Computed values

| Compound | Case | Method | Remark | Initial-state part of BE(P 2p3/2) − BE(2p3/2 of P bonded to 3 Cl in PCl₃ gas) [eV] |
|---|---|---|---|---|
| clean Si(100)-p(2×2) with buckled dimers | P atom (bonded to 3 Cl, and to Si of the surface) of intact adsorbed PCl3, areal coverage of 0.85 per square nanometer | r2SCAN ΔSCF on r2SCAN+rVV10 geometries | not checked against measurements; at best metastable, as a reacted form is lower | 1.41 |